Q: What does DFT-r2SCAN give for VWCN (space group P3m1) (-0.8% uniaxial strain along [11-20]) (remark: doubtful)?
A: The room-temperature resistivity is 24.1 μΩ cm.

Task: estimate the DFT-PBEsol result for V6C3N (space group #146).
Answer: room-temperature resistivity 63.3 μΩ cm

Q: What does DFT-PBEsol give for Ti2Hf2CN3 (space group #164) (in the unit cell of Hf2Zr2CN3)?
A: The room-temperature resistivity is 43.2 μΩ cm.

Task: estimate the DFT-PBEsol result for NbZr5N6 (space group #187).
Answer: room-temperature resistivity 31.2 μΩ cm

Q: What does DFT-PBEsol give for CuMo3 (space group #223)?
A: The room-temperature resistivity is 31.4 μΩ cm.

Q: What does DFT-PBEsol give for Ta2Ge (space group #140)?
A: The room-temperature resistivity is 55.1 μΩ cm.
As measured, Ta2Ge (phase not stated) has a resistivity of 330 μΩ cm (298 K).

Q: What does DFT-PBEsol give for SrNiSn3 (space group I4mm)?
A: The room-temperature resistivity is 20.0 μΩ cm.

Task: estimate the DFT-PBEsol result for Al4Ca (space group #139).
Answer: room-temperature resistivity 22.1 μΩ cm

Q: What does DFT-PBEsol give for Ru2Ir (space group #71)?
A: The room-temperature resistivity is 7.6 μΩ cm.

Q: What does DFT-PBEsol give for Pt3YP (space group #99)?
A: The room-temperature resistivity is 30.9 μΩ cm.

Q: What does DFT-PBEsol give for Co2LaGeSi (space group #107)?
A: The room-temperature resistivity is 19.2 μΩ cm.

Task: estimate the DFT-r2SCAN result for AlB (space group #166).
Answer: room-temperature resistivity 4.1 μΩ cm

Q: What does DFT-r2SCAN give for AlIr2TaCa (space group #119)?
A: The room-temperature resistivity is 43.7 μΩ cm.

Q: What does DFT-r2SCAN give for W2V5Ta (space group #139)?
A: The room-temperature resistivity is 17.1 μΩ cm.

Task: estimate the DFT-PBEsol result for InZnAg2 (space group #119).
Answer: room-temperature resistivity 10.0 μΩ cm

Q: What does DFT-r2SCAN give for AuMoHf2 (space group #225) (remark: doubtful: two programs disagree under PBEsol)?
A: The room-temperature resistivity is 20.0 μΩ cm.